DFT results

Compound	Space group	System	Method	Remark	Ionization potential (IP) [eV]	experiment
C12H8Hg2I4N6	P-1, No. 2	(111) surface, terminated by 2 H over H, C2N2 (out of C2N2I) and CN, from the bulk band edges	DFT-HSE06	-	6.15	-
Pb2NbO8Se2Cl	P21, No. 4	(10-2) surface, terminated by O (out of OSe) over Se (out of OSe) and O, from the bulk band edges	DFT-r2SCAN	-	6.97	-
farringtonite-type cobalt(II) phosphate	-	(011) surface, terminated by O (out of PO) over Co, O, P (out of PO) and O, from the bulk band edges	DFT-HSE06	-	7.77	-
Ruddlesden-Popper Fe2Sr3O6	-	(103) surface, terminated by 2 O over Fe and Sr, from the bulk band edges	r2SCAN+U	-	4.80	-
gamma-copper(II) molybdate	-	(01-1) surface, terminated by 3 O over 3 Mo, from the bulk band edges	DFT-r2SCAN	-	7.56	-
Pr2O2Se (praseodymium oxyselenide)	P-3m1, No. 164	(0001) surface, terminated by O over Pr, from the bulk band edges	DFT-HSE06	4f levels left out	5.00	-
ZrCu2Te2Se	C2/m, No. 12	(40-1) surface, terminated by Te over Cu and Te, from the bulk band edges	DFT-HSE06	-	4.89	-
Sc2AlF9	P-3m1	(10-10) surface, ending in half a plane of F over AlF, from the bulk band edges	DFT-r2SCAN	-	11.56	-
Sr2MnMoO6	I4/m	(001) surface, ending in half a plane of Sr over O, from the bulk band edges	r2SCAN+U	-	2.66	-
BiGaPt2Ti2	I-42d, No. 122	(112) surface, terminated by GaBi over Pt, from the bulk band edges	DFT-HSE06	-	5.05	-
Sn2Pt2VSc	Pmn21, No. 31	(011) surface, terminated by Pt0.5Sn (out of ScPtSn) over VPtSn, from the bulk band edges	DFT-HSE06	-	4.34	-
YCd4O(BO3)3	Cm	(010) surface, ending in O over B, from the bulk band edges	DFT-r2SCAN	-	8.53	-
Al2Ag2TeSe3	C2, No. 5	(20-1) surface, terminated by Se over Al, from the bulk band edges	DFT-HSE06	-	6.22	-
In2Sr5P6	Pbam, No. 55	(010) surface, terminated by P over Sr, In and P, from the bulk band edges	r2SCAN+rVV10	-	3.70	-
pre-perovskite PbTiO3	I4/m	(100) surface, ending in Pb (out of PbO) over O, O, O (out of PbO) and PbTi, from the bulk band edges	DFT-r2SCAN	-	5.22	PbTiO3 (P4mm): ionisation energy = 6.9 eV (valence band maximum relative to vacuum)
BiSrLi	Pnma, No. 62	(001) surface, terminated by Sr over Bi, from the bulk band edges	DFT-HSE06	-	2.29	-